DFT results

BaAl(BO3)F2 (P-62c), Eu on Ba's site by r²SCAN with HSE06 band edges => donor level (+/0) above Ev 2.82 eV, donor level (+/0) below Ec 5.48 eV
ZnLaPO (P4/nmm), point defect N_{O} by HSE06 hybrid DFT => acceptor level (0/-) above Ev 0.02 eV, acceptor level (0/-) below Ec 1.42 eV